DFT results

Calculations on substitutional O on the N site in HfZrN2 (No. 187) (25% O doping, -1.2% biaxial strain in the (0001) plane) with PW91 yield a density of states within about 0.4 eV of the Fermi level of 0.312 states/eV per atom. With LDA, we obtain for a neutral Si antisite on the Ru site in RuPdSi4 (No. 166) (24 atoms per supercell) a density of states within about 0.4 eV of the Fermi level of 0.356 states/eV per atom. With LDA, we obtain for substitutional N on the C site (site 4 of 4) in SnSi5C4Ge2 (No. 156) (site fraction 1/12) a density of states within about 0.4 eV of the Fermi level of 0.190 states/eV per atom. With LAK, we obtain for substitutional Ga in face-centered cubic Pt (site fraction 1/27) (remark: doubtful) a density of states within about 0.4 eV of the Fermi level of 1.324 states/eV per atom. With PBEsol, we obtain for a neutral Zr vacancy (site 2 of 4) in Hf4Zr4C3N5 (P1) (32-atom cell) a density of states within about 0.4 eV of the Fermi level of 0.208 states/eV per atom. With vdW-DF-cx, we obtain for PtNiGe2(100) surface (No. 31) (3.6 Å slab) a density of states within about 0.4 eV of the Fermi level of 0.476 states/eV per atom. Calculations on LiCu2P2 (No. 139) with PBEsol yield a density of states within about 0.4 eV of the Fermi level of 0.198 states/eV per atom. Calculations on TaGeSi (No. 107) with AM05 yield a density of states within about 0.4 eV of the Fermi level of 0.266 states/eV per atom. Calculations on Ga substituting for Al in Ti2AlN (P63/mmc) (12.5% Ga) with r2SCAN yield a density of states within about 0.4 eV of the Fermi level of 0.424 states/eV per atom. With MS2, we obtain for MgAuGa (P31m) a density of states within about 0.4 eV of the Fermi level of 0.294 states/eV per atom. Calculations on substitutional Co on the Cr site (next to 12 Cr and 2 P) in Cr3P (No. 82) (Co doping level: 8.33%) with PBE yield a density of states within about 0.4 eV of the Fermi level of 1.020 states/eV per atom. Calculations on a neutral Mg antisite on the Ga site (next to 2 Ga, 6 In, 2 Lu and 2 Mg) in MgLuIn3Ga3 (No. 115) (32 atoms per supercell) with PBE+D4 yield a density of states within about 0.4 eV of the Fermi level of 0.423 states/eV per atom.